{"compound": "TaNb6WC4", "space_group": "P3m1", "method": "HSE06", "volume per atom [Å³ per atom]": 13.7}